When antipolar orthorhombic (Pbca) ZrO2 with Er on 6.25% of the cation sites and compensating vacancies on 1.56% of the O sites (clamped to the polar phase's (111) plane at 0% biaxial strain, in its own lowest orientation, one quasi-random Zr30Er2O63 cell) is calculated with r²SCAN+rVV10, the average Bader charge of Er is 2.20 e, the average Bader charge of Zr is 2.69 e and the average Bader charge of O is -1.35 e.